Fm-3m YSe(100) on Fm-3m TiN(100); r2SCAN+rVV10; work of separation 0.811 J/m2; minimum distance across the interface d_min 2.54 Å; work function of YSe minus that of TiN -0.0244 eV
PtTe₂/GaSe heterobilayer; r2SCAN+rVV10; E_bind 13.0 meV/Å²; interlayer distance d 3.67 Å; interfacial dipole step ΔV 0.0423 eV
cubic SiGe(110) deposited on cubic NaCl(110); r2SCAN+rVV10; work of separation 0.683 J/m2; minimum distance across the interface d_min 2.46 Å; interface dipole barrier 1.97 eV
interface between Pb(001) and N-ended Ta₂N(−12−11); r2SCAN+rVV10; work of separation 1.50 J/m2; work of adhesion W_ad (at most 2γ_metal) 0.933 J/m2; Young's contact angle 0 °; equilibrium interfacial distance d_0 1.68 Å
film of tetragonal Zr₉S₂(110) on orthorhombic MoO₃(100); r2SCAN+rVV10 with HSE06 band edges (remark: this method failed a lab check: a barrier's change between two metals on one substrate); electron Schottky barrier 0.141 eV; hole Schottky barrier 3.06 eV
tetragonal Sr₃SiO₅(110)/trigonal SiO₂(10-10) interface; r2SCAN+rVV10 with HSE06 band edges; hole barrier from Sr₃SiO₅ into SiO₂ 3.52 eV; electron barrier from SiO₂ into Sr₃SiO₅ 1.26 eV
YMoN₃ (space group C2/c); DFT-r2SCAN; negative of the reaction energy with solid Cu 0.00 eV per Cu atom; first-step mass gain due to Cu uptake 0.0 %
BeGa on amorphous Al2O3; r2SCAN with HSE06 band edges (remark: a learned potential made the glass; doubtful); hole Schottky barrier 4.61 eV